DFT results

At the PBEsol level, the (112̄0) face of BaMgPdAl [#160] (film 11.2 angstroms in thickness) shows an electronic DOS in a window of about ±0.2 eV centered on the Fermi energy of 0.786 states/eV per atom.
At the r2SCAN+SOC level, the (101) face of HfTi₂Si₂ [#127] (film 6.0 angstroms in thickness) shows an electronic DOS in a window of about ±0.2 eV centered on the Fermi energy of 0.789 states/eV per atom.